Computed values

## TaSbO<sub>5</sub> (I4mm, no. 107)
HSE06@PBE results
calculated band gap: 3.74 eV

## Al<sub>2</sub>TeS (Fmmm, no. 69), using the In<sub>2</sub>TeS cell parameters
DFT (LDA) results
calculated band gap: 0.00 eV

## ZrTiS4 (R-3m)
DFT (r2SCAN) results
calculated band gap: 0.00 eV

## trigonal Zn3SSeTe (P3m1, No. 156), +0.75% biaxial strain in the (0001) plane
HSE06@PBE results
calculated band gap: 1.12 eV